DFT results

formula, case, method, remark, result
the reaction Mo(CH2CHCH2)Cp(CO)2* → MoCp(CO)2* + CH2CHCH2* on Mo(110) precovered with 4.6 H per nm², 1.75 nm² cell, harmonic transition-state theory on rev-vdW-DF2, "this method missed its lab check on clean surfaces' barriers; a bond is so stretched that an adsorbate may be little more than its pieces; an adsorbed state may be short-lived; only an estimate, as no saddle converged; may be too fast, as any rise to the separated fragments isn't counted", log10 of the forward rate constant in s⁻¹ at 200 °C 11.1; log10 of the forward rate constant in s⁻¹ at 300 °C 11.3; log10 of the forward rate constant in s⁻¹ at 400 °C 11.5
the reaction cyclo[C(CHC)CHCHCHCHCH]* + O* → cyclo[C(CHC)CHCCHCHCH]* + OH* on Ru(10-11), -, harmonic transition-state theory on optB88-vdW//rev-vdW-DF2, "the same calculation in rev-vdW-DF2 missed its lab check on barriers; close to its periodic image, so may depend on the cell's size", "log10 of the site-normalized forward rate constant in s⁻¹ at unit coverages, 200 °C -5.7; log10 of the site-normalized forward rate constant in s⁻¹ at unit coverages, 300 °C -2.4; log10 of the site-normalized forward rate constant in s⁻¹ at unit coverages, 400 °C -0.1; common logarithm of the rate constant of the back reaction in s⁻¹ per site, at 300 °C and unit coverages 4.7"